Simulation summary

Calculations on CH3CH(CH3)OH adsorbed on Ru(0001) precovered with 0.6 cymene per nm² (1.59 nm² cell, cymene: p-cymene) with optB88-vdW//rev-vdW-DF2 (remark: the same calculation in rev-vdW-DF2 missed its lab check on clean surfaces; the clean surface's cell may differ in width) yield an adsorption energy difference from the bare surface (positive if weaker) of 0.03 eV.
With optB88-vdW//rev-vdW-DF2, we obtain for MoCl5 adsorbed on Mo(321) already carrying 7.2 CO adsorbates per square nanometre (1.11 nm² surface supercell) (remark: the same calculation in rev-vdW-DF2 missed its lab check on clean surfaces; the layer rearranges into a higher form than its reference, and a lower one may exist; it may split as it lands; an adsorbed state may be short-lived) an adsorption energy difference from the bare surface (positive if weaker) of 2.46 eV.